DFT results

PbTiO4(010) slab (space group P2/c, No. 13); G0W0@r2SCAN, with the vacuum from r2SCAN; G0W0 ionization potential: 7.85 eV; G0W0 electron affinity: 4.95 eV
InSnF3(010) slab (space group P-1, No. 2), against: Si; band alignment in G0W0 (on r2SCAN's bands); G0W0 ionization potential: 6.71 eV; G0W0 electron affinity: 2.99 eV; G0W0 conduction band offset at the most stable surface relative to silicon: 1.63 eV; hole barrier height from Si (G0W0, most stable facet): 0.78 eV; lower of the G0W0 electron and hole injection barriers from silicon: 0.78 eV
Ba2CdTeO6 (space group Fm-3m), (110) surface; band alignment in G0W0 (on r2SCAN's bands); G0W0 ionization potential: 7.62 eV; one-shot GW electron affinity at the most stable facet: 4.17 eV
gallium oxychloride(001) slab (space group P4/nmm, No. 129); band alignment in G0W0 (on r2SCAN's bands); G0W0 ionization potential: 10.05 eV; one-shot GW electron affinity at the most stable facet: 4.41 eV